[r2SCAN ΔSCF on r2SCAN+rVV10 geometries] adsorbate-free Mo(110), C atom (bonded to H, 2 C and Ru; one of 4 alike) of intact adsorbed Ru(EtCp)2, adsorption density 0.89 nm⁻² (remark: not checked against measurements; partly dissociated, with a bond stretched by over 18%): initial-state part of the C 1s shift (relative to C bonded to H, 2 C and Ru in gaseous Ru(EtCp)2, a mean over 4 such atoms, after adding the adsorbate-free surface's work function) = 1.53 eV
[r2SCAN ΔSCF on r2SCAN+rVV10 geometries] hydroxylated hexagonal La2O3(0001) (10.0 OH/nm²), C atom (bonded to O and 2 C) of intact adsorbed hexafluoroacetylacetone (enol), adsorption density 0.83 nm⁻² (remark: not checked against measurements; one of several forms of this termination; the surface is metastable, as it has a lower form; a bond of the surface opens): initial-state part of the C 1s shift (relative to C bonded to O and 2 C in gaseous Hhfac, 1.31, 1.36 and 1.52 Å from its heavy neighbours) = -2.98 eV
[r2SCAN ΔSCF on r2SCAN+rVV10 geometries] bare amorphous InGaZnO4, C atom (bonded to O and Co; C-O 1.16 Å, C-Co 1.72 Å) of intact adsorbed dicobalt hexacarbonyl tert-butylacetylene, coverage 0.86 per nm² (remark: not checked against measurements; one small patch, and a learned potential made the glass): initial-state part of the C 1s shift (relative to C bonded to O and Co in gaseous CCTBA, a mean over 6 such atoms) = 1.37 eV
[r2SCAN ΔSCF on r2SCAN+rVV10 geometries] (010) β-Ga2O3 hydroxylated to 5.8 bridging and 5.8 terminal OH/nm², C atom (in C2F3O2; bonded to 2 O and C) of the adsorbed product of the step OH* + CF3COOH → O2CCF3* + H2O, adsorption density 0.73 nm⁻² (remark: not checked against measurements; the product may have lower forms): initial-state C 1s binding energy shift with respect to C bound to 2 O and another C in gaseous CF3COOH = -0.48 eV
[r2SCAN ΔSCF] monoclinic ZrO2 in P21/c, defect pair of carbon on the oxygen site and strontium on the zirconium site, charge -2, on the O site with 4 Zr at 2.15 to 2.27 Å, atom: C with 1 O at 1.55 Å, 3 Zr at 2.09 to 2.33 Å and 1 Sr at 2.54 Å, part of the defect (remark: such values missed their lab check): initial-state contribution to the C 1s core-level shift relative to interstitial C in charge state +4 = -8.59 eV
[r2SCAN ΔSCF] 4H-SiC, defect pair of beryllium on the silicon site and a hydrogen interstitial defect, 4H polytype, charge -1, on the Si site with 4 C at 1.89 to 1.90 Å, atom: C with 1 H at 1.08 Å and 3 Si at 1.86 Å, 1.1 Å from the defect (remark: such values missed their lab check): initial-state component of the carbon 1s XPS chemical shift, referenced to the same crystallographic site in the defect-free host = -0.41 eV, final-state relaxation contribution to the C 1s BE shift from the perfect-lattice value at the same site = 0.18 eV
[r2SCAN ΔSCF on r2SCAN+rVV10 geometries] amorphous SiO2 with a surface OH density of 4.1 nm⁻², C atom (in C12H33HfN4; bonded to 3 H and C; C-C 1.53 Å; one of 3 alike) of reacted Hf(NEtMe)4 (turned into C12H33HfN4 (with H from the slab, on O)), adsorption density 0.69 nm⁻² (remark: not checked against measurements; one small patch, and a learned potential made the glass; the surface is metastable, as it has a lower form; other products may be lower): initial-state contribution to the C 1s core-level shift relative to C bonded to 3 H and C in gaseous Hf(NEtMe)4 = -0.03 eV
[r2SCAN ΔSCF on r2SCAN+rVV10 geometries] Ru(0001) surface with a 1/4 ML p(2×2) oxygen adlayer in hcp hollow sites, C atom (bonded to 2 H and 2 C; one of 2 alike) of intact adsorbed BuNH2, adsorption density 0.99 nm⁻² (remark: not checked against measurements): initial-state part of the C 1s shift (relative to C bonded to 2 H and 2 C in gaseous BuNH2, a mean over 2 such atoms, after adding the adsorbate-free surface's work function) = 1.03 eV
[r2SCAN ΔSCF on r2SCAN+rVV10 geometries] (001)-oriented monoclinic HfO2 after surface hydroxylation (7.6 × 10¹⁴ OH/cm² in bridging sites), C atom (bonded to 2 O and C) of intact adsorbed acetic acid, adsorption density 0.95 nm⁻² (remark: not checked against measurements; at best metastable, as a reacted form is lower): initial-state C 1s binding energy shift with respect to C bound to 2 O and another C in gaseous AcOH = 1.14 eV